First-principles data

| Crystal | Space group | Case | Method | Remark | Q_Bader(Ir), q = -3 [e] | Q_Bader(Ir), q = -4 [e] |
|---|---|---|---|---|---|---|
| cubic Y₂O₃ | Ia3̄ | Ir substitutional on Y (Ir(Y)), Wyckoff 8a site, 6-fold coordinated by O, mean neighbour distance 2.28 Å | DFT (r2SCAN) | this charge state isn't settled | -0.13 | -0.58 |